Computed values

| crystal | symmetry | case | theory | result |
|---|---|---|---|---|
| LaIrSbO(1 0 0) slab | P4/nmm, no. 129 | thickness t = 8.4 Å | DFT-LDA | electron work function 3.78 eV |
| InSbSTe2 | Pm, no. 6 | 2D slab, 1L | rVV10 | orientationally averaged effective hole mass (harmonic average) 0.388 m_0 |